Calculated properties

Q: What does ωB97M-V/SMD//B3LYP-D4 with no outer waters and a literature proton hydration energy give for the aqueous equilibrium [Sr(C2HO4)(H2O)6]⁺ ⇌ [Sr(C2O4)(H2O)6] + H⁺ (ligand, in any protonation state: oxalate) (remark: this method missed its lab check; the method's mean absolute error on like measurements is 4.1 log units)?
A: The negative base-10 logarithm of the acid dissociation constant at 25 °C is 3.5 and the ΔrG⦵(25 °C) is 19.8 kJ/mol.

Task: estimate the r2SCAN on HSE06 geometries result for B-site vanadium in cubic boron nitride (charge 0, spin 1, about Td symmetry, nucleus: N with 4 B at 1.54 to 1.57 Å, 3.98 Å from the atom with the most spin, mean of 12 alike) (remark: in a test radical the isotropic part was over 25% off the all-electron value).
Answer: ¹⁴N isotropic hyperfine coupling constant 0.44 MHz and axial part b of the ¹⁴N hyperfine interaction (A∥ = a_iso + 2b) 0.10 MHz

Q: What does r2SCAN+rVV10 give for the band of the C-C stretch of CH3 bonded to C (2 modes per cell) at the reacting site after the step ZnEt* → Zn* + Et* (earlier: ZnEt2 dissociates at its bond to Et) on bare Ru(0001) surface (lateral cell size 1.0 nm²) (remark: the product may have lower forms)?
A: The d_avg of the bonds involved in the stretching mode is 1.536 Å and the bond-projected interatomic force constant in Cartesian coordinates is 15.6 eV/Å².

Q: What does r²SCAN give for a Zn atom (bonded to 4 O; to 5 O without the defect; 2.74 Å from the defect) at an O vacancy with one H 2.5 Å away (charge -1; as H on metal; the missing O was bonded to 2 In, 1 Ga and 1 Zn; the metals nearest to the vacant site are In at 1.8 Å, In at 1.9 Å, In at 2.7 Å, In at 3.3 Å and Ga at 3.6 Å) in amorphous In-Ga-Zn-O (In:Ga:Zn = 5:1:3) (remark: such values missed their lab check; a learned potential made the glass; it may ionize in a larger cell; metals trap two of the electrons, and in HSE06 such forms are almost never as stable as charge +1; the sign means little, as η is near 1)?
A: The electric quadrupole interaction constant C_Q(⁶⁷Zn) is -20.0 MHz and the EFG tensor asymmetry is 0.90.

Task: estimate the PBEsol on r2SCAN geometries result for V on Ru's site in amorphous Ru80P20 (mean over sites) (remark: not checked against measurements; a learned potential made the glass; sites were chosen for an easy hop of the host's atom).
Answer: binding energy with an adjacent ruthenium vacancy, positive when binding is favorable 0.00 eV and hopping barrier to a neighbouring vacant Ru site 0.70 eV

Q: What does HISS give for oxygen vacancy near the a-La₂O₃/a-SiO₂ interface (1.2 Å into the amorphous SiO2 from interface 1, total charge +1, reaction: Si-H-Si → Si-Si + H on a nearby anion) (remark: one path at one site in one model; not checked against measurements)?
A: The ΔE‡ (forward) is 2.20 eV.

Task: estimate the r2SCAN on r2SCAN+rVV10 geometries result for intact adsorbed CoCp2 on bare Rh(111) (coverage 1.01 per nm²) (remark: partly dissociated, with a bond stretched by over 18%; includes a rearrangement of the slab).
Answer: WF after adsorption 3.66 eV

Q: What does r²SCAN give for H_O (one H on an O site) in amorphous In-Ga-Sn oxide with In:Ga:Sn = 1:1:1 (EF at the CBM, chemical potentials referenced to ½O₂ and ½H₂) (remark: a learned potential made the glass; not checked against measurements)?
A: The site-to-site variation (standard deviation) of ΔHf for the defect with charge +1 is 0.21 eV.

Task: estimate the r2SCAN ΔSCF result for an In atom (neighbours O at 2.09, 2.23, 2.24, 2.34 and 2.58 Å; H at 1.83 Å; nearest metal In at 3.19 Å; 1.83 Å from the defect) at an O vacancy with one H 3.3 Å away (charge -1; as H on metal; the missing O was bonded to 3 In; the metals nearest to the vacant site are In at 1.4 Å, In at 1.9 Å, In at 2.3 Å, In at 3.1 Å and In at 3.8 Å) in amorphous In2O3 (remark: not checked against measurements; a learned potential made the glass; metals trap two of the electrons, and in HSE06 such forms are almost never as stable as charge +1; without the cell's charged background, about 0.2 eV higher per unit of positive charge).
Answer: In 3d chemical shift in binding energy, referenced to the average of all In sites in the defect-free film 0.16 eV

Task: estimate the HISS + transition-state theory with r2SCAN prefactors result for H interstitial in amorphous In-Ga-Zn-O (In:Ga:Zn = 10:1:1) (structure 4, 177 atoms per cell) (remark: a learned potential made the glass; the activation energy is too high, to judge by measurements).
Answer: base-10 logarithm of the defect diffusivity in cm²/s at 100 °C in the +1 charge state -22.3, base-10 logarithm of the defect diffusivity in cm²/s at 200 °C in the +1 charge state -18.2 and base-10 logarithm of the defect diffusivity in cm²/s at 300 °C in the +1 charge state -15.4

Task: estimate the r2SCAN on r2SCAN+rVV10 geometries result for an O atom (in a molecule with no bond to the surface; bonded to H and C; donating an H bond to O) of intact adsorbed tBuCOOH on TMS-functionalized α-cristobalite SiO₂(101) with 2.4 O-TMS and 2.4 OH per nm² (adsorbate coverage of 0.61 per nm²) (remark: one of several forms of this termination; at best metastable, as a reacted form is lower).
Answer: Bader atomic charge q(O) in the electronic ground state -1.24 e, Bader charge of O with the core hole (hole charge included) -0.76 e and Bader electrons gained by the adsorbate upon core-hole creation (overestimates the charge transfer) 0.09

Q: What does RPBE on r2SCAN geometries give for dissolved W in ZrSi2 [Cmcm] (rich limits set by the pure elements or spontaneous vacancies, ignoring other compounds) (remark: not checked against measurements)?
A: The Zr-rich equilibrium activation enthalpy of interstitial diffusion, with its most stable site as the zero of energy is 3.60 eV and the Si-rich equilibrium activation enthalpy of interstitial diffusion, with its most stable site as the zero of energy is 4.23 eV.

Q: What does PBEsol on HSE06 geometries give for C on O's site next to W on Hf's site in HfZrO4 [Pc] (polar orthorhombic phase, Hf and Zr in alternate (001) planes, charge +1, spin 1/2, on the O site with 2 Hf and 1 Zr at a mean 2.11 Å, about C1 symmetry, nucleus: Zr with 6 O at 2.03 to 2.26 Å and 1 C at 2.36 Å, 2.36 Å from the atom with the most spin) (remark: this charge is never the stable one)?
A: The net unpaired spin inside the atomic Voronoi polyhedron is -0.001 electrons.

Task: estimate the DD-PBE0 on HSE06 geometries result for O-site N next to Hf-site Ti in monoclinic hafnia (charge 0, spin 1/2, on the O site with 3 Hf at a mean 2.08 Å, about C1 symmetry, nucleus: Hf with 6 O at 2.02 to 2.27 Å and 1 N at 2.22 Å, 2.22 Å from the atom with the most spin) (remark: this charge is never the stable one).
Answer: net unpaired spin inside the atomic Voronoi polyhedron -0.005 electrons

Task: estimate the PBEsol result for perovskite BaZrO₃ with 1 In and 1 Ta both substituting for Zr per 8 formula units (lowest-energy configuration found, zero stress, SG P-1, pseudocubic a ≤ b ≤ c, single-domain, 0 K, strain held fixed) (remark: the same calculation in r2SCAN+rVV10 missed its lab check; its symmetry isn't settled).
Answer: smallest principal static dielectric constant εs,min 49.8, intermediate principal static relative permittivity 57.7 and largest principal static dielectric constant 63.9

Q: What does r2SCAN+rVV10 give for O₃ adsorbed on fluorinated MgO(111) with 13.1 bridging F per nm² (associative (non-dissociative) adsorption at 1.09 nm⁻²) (remark: not checked against measurements)?
A: The adsorption energy (negative if bound) is -0.18 eV.

Q: What does rev-vdW-DF2 give for an adlayer of EtCp on Ir(100) (1.86 nm² cell) (remark: not checked against measurements)?
A: The ΔEf per adsorbate at 0.5 nm^-2 vs. CH₄(g) and H₂(g), mean is 3.85 eV, the ΔEf per adsorbate at 1.1 nm^-2 vs. CH₄(g) and H₂(g), mean is 3.91 eV, the ΔEf per adsorbate at 1.6 nm^-2 vs. CH₄(g) and H₂(g), mean is 3.93 eV, the ΔEf per adsorbate at 2.1 nm^-2 vs. CH₄(g) and H₂(g), mean is 3.98 eV and the ΔEf per adsorbate at 2.7 nm^-2 vs. CH₄(g) and H₂(g), mean is 4.07 eV.

Q: What does LAK on r2SCAN geometries give for an O atom (bonded to 3 In and 1 Zn; 3.89 Å from the defect) at an O vacancy (charge +2; the missing O was bonded to 1 In, 1 Ga and 1 Zn; nearest metals Ga at 1.9 Å, Zn at 2.0 Å, In at 2.6 Å, Ga at 3.3 Å and Ga at 3.3 Å) in amorphous In-Ga-Zn-O (In:Ga:Zn = 2:1:2) (remark: such values missed their lab check; a learned potential made the glass; includes a lasting rearrangement of the glass; the sign means little, as η is near 1)?
A: The ¹⁷O quadrupole coupling constant (C_Q) is -3.00 MHz.

Q: What does r2SCAN+rVV10 give for the ligand transfer Cl* + Hdmae → dmae* + HCl (dmae = 2-dimethylaminoethoxide), which hands dmae to a top Mg atom (originally bonded to 5 Cl) on (10-14) surface of MgCl₂ (lateral cell area of 1.56 nm²) (remark: not checked against measurements; the product has a lower form)?
A: The E_rxn, isolated reactants to isolated products is -0.36 eV and the desorption energy of the volatile product is 0.35 eV.

Q: What does r²SCAN give for Al-site B next to Al-site Be in wurtzite aluminum nitride (lowest-energy configuration for each charge state) (remark: not checked against measurements)?
A: The (1-/0) charge transition level above the VBM is 0.97 eV, the d(ET − EV)/dp, 0/-1 level is -15 meV/GPa and the ∂(E_CBM − ε(0/-1))/∂P is 57 meV/GPa.

Q: What does HSE06 + one-dimensional multiphonon theory give for a substitutional Ge atom next to interstitial Si in diamond cubic silicon (spin-polarized, total moment 1 μB at charge state +1 and 0 μB at charge state 0, not the lowest-energy structure but a metastable one at charge state 0) (remark: one charge is never the lowest (negative U); it has rearranged away from the named sites; the carrier changes its orbital on the way; one vibration describes it poorly; from an extrapolated curve; such values missed their lab check badly, and real capture can be far faster)?
A: The hole capture cross section by direct multiphonon emission at 300 K for the defect in charge state 0 is 9e-15 cm², the hole capture cross section by direct multiphonon emission at 150 K for the defect in charge state 0 is 1.2e-14 cm², the hole capture cross section by direct multiphonon emission at 450 K for the defect in charge state 0 is 6.9e-15 cm², the direct multiphonon hole capture coefficient at 300 K for the defect in charge state 0 is 1.4e-07 cm³/s and the activation energy of the hole capture cross section near 300 K for charge state 0 is -0.01 eV.

Q: What does r2SCAN+rVV10 give for a freestanding ZrO₂ membrane with (111) faces and 6 cation layers, derived from the polar oIII polymorph (Pca2_1) (polar axis c, 1 OH⁻ on the positive face and 1 H⁺ on the negative face, with 2 La for Zr and 1 O vacancy per 46 Å² cell, dopants in the middle layers) (remark: not checked against measurements; the doped film is only metastable)?
A: The ⟨ECoN⟩ of La is 7.8, the ⟨d_bond⟩ of La is 2.447 Å, the avg. La partial charge (Bader) is 2.16 e, the min. La–La pair distance is 3.72 Å, the minimum distance between La and the oxygen vacancy is 3.58 Å and the mean change of the bond vectors well away from the dopants is 0.08 Å.

Task: estimate the r²SCAN result for an In atom (bonded to 6 O; 3.11 Å from the defect) at interstitial H (charge +1; as a hydroxyl; nearest metals In at 2.4 Å, In at 2.6 Å, Zn at 2.8 Å, In at 2.8 Å and In at 2.8 Å) in a-InZnO (In:Zn = 5:1) (remark: not checked against measurements; a learned potential made the glass; without the cell's charged background, about 0.2 eV higher per unit of positive charge; with the core hole its sign may differ).
Answer: In 1s binding energy shift in the initial-state approximation, relative to the In mean in the pristine film -0.02 eV and initial-state contribution to the In 1s binding energy shift, referenced to the same atom with no defect present 0.06 eV

Q: What does PBE0-D3(BJ)/SMD//B3LYP-D4 with no outer waters give for the reaction [Hf(OH)₆]²⁻ + C₄H₆O₅ ⇌ [Hf(C₄H₃O₅)(OH)₃]²⁻ + 3 H₂O in aqueous solution (ligand, in any protonation state: L-malate) (remark: not checked against measurements, and ωB97M-V/SMD's mean absolute error on binding constants is 9.3 log units)?
A: The common logarithm of the reaction equilibrium constant at 25 °C is 25.9.

Q: What does r²SCAN give for a Zn atom (bonded to 4 O; 3.86 Å from the defect) at an O vacancy holding two H (charge 0; as two H on metals; the missing O was bonded to 3 In and 1 Zn; nearest metals In at 2.0 Å, In at 2.1 Å, Zn at 2.5 Å, In at 2.6 Å and Zn at 3.2 Å) in amorphous In-Ga-Zn-O (In:Ga:Zn = 2:1:3) (remark: such values missed their lab check; a learned potential made the glass)?
A: The electric quadrupole interaction constant C_Q(⁶⁷Zn) is 23.1 MHz and the EFG tensor asymmetry is 0.32.

Q: What does HSE06 on r2SCAN geometries give for a Zn atom (bonded to 5 O; 3.35 Å from the defect) at an O vacancy with one H 2.2 Å away (charge -1; as H on metal; the missing O was bonded to 2 In and 1 Ga; the metals nearest to the vacant site are In at 1.4 Å, In at 1.9 Å, Ga at 2.9 Å, Zn at 3.0 Å and Ga at 3.1 Å) in a-InGaZnO₄ (low density, 5.53 g/cc) (remark: such values missed their lab check; a learned potential made the glass; it may ionize in a larger cell; metals trap two of the electrons, and in HSE06 such forms are almost never as stable as charge +1)?
A: The electric quadrupole interaction constant C_Q(⁶⁷Zn) is -15.6 MHz.

Q: What does r2SCAN ΔSCF on r2SCAN+rVV10 geometries give for a C atom (in CH3Ga; bonded to 3 H and Ga) of reacted GaMe3 (split into CH3Ga (on Ga and N) and 2 × CH3 (on Ga)) on bare (10-10) face of GaN (adsorbate coverage of 1.01 per nm²) (remark: not checked against measurements; other products may be lower)?
A: The ΔEB(C 1s) relative to gas-phase TMGa (C bound to 3 H and Ga) is 0.18 eV, the ΔEIS(C 1s) vs. C bonded to 3 H and Ga in gaseous GaMe3 is 1.65 eV and the C 1s core-level shift, final-state (screening) term, referenced to C bound to 3 H and Ga in gaseous Ga(CH3)3 is -1.47 eV.

Q: What does DD-PBE0 on HSE06 geometries give for Ga-site Cu in zinc blende gallium(III) phosphide [#216] (charge -1, spin 1/2, about C1 symmetry, nucleus: P with 4 Ga at 2.36 to 2.39 Å, 5.93 Å from the atom with the most spin)?
A: The net unpaired spin inside the atomic Voronoi polyhedron is 0.033 electrons.

Task: estimate the optB88-vdW//rev-vdW-DF2 result for the elementary step N(CH₃)₂* → CH₃NCH₂* + H* on the Al/Cu-terminated η2-CuAl(001) surface, with cell axes ordered b < c < a (remark: not checked against measurements).
Answer: reaction energy at infinite separation of the adsorbed species 0.02 eV

Q: What does TASK give for interstitial-type O defect near the boundary of non-crystalline Al₂O₃ on non-crystalline InGa₃Zn₂O₈ (a-Al₂O₃ side, 2.4 Å from interface 1, nearest neighbors 3 Al and 1 O (q = 0), 4 Al (q = -2)) (remark: one site in one model; the same calculation in HSE06 missed its lab check)?
A: The Fermi level above the amorphous InGa₃Zn₂O₈ VBM at which charge states 0 and -2 have equal formation energy is 1.33 eV.

Task: estimate the ωB97X-D3(BJ) result for an intermediate of the gas-phase ligand exchange Ir(acac)(cod) + BCl3 → Ir(cod)Cl + BCl2OC(CH3)(CHC(CH3)(O)) (singlet, with both the old and the new bonds; acac: acetylacetonate, cod: 1,5-cyclooctadiene).
Answer: S − ΣS(free reactants) at 298 K, 1 bar -179.0 J/(mol K) and q_Hirshfeld (first reactant fragment) 0.30 e

Task: estimate the ωB97M-V//ωB97X-D3(BJ) result for the post-reaction complex of the ligand exchange SiBr₃CH₃ + Al(CH₃)₃ → SiBr₂(CH₃)₂ + Al(CH₃)₂Br in the gas phase (spin-zero state) (remark: not checked against measurements).
Answer: ΔH(298 K) relative to separated reactants -139.2 kJ/mol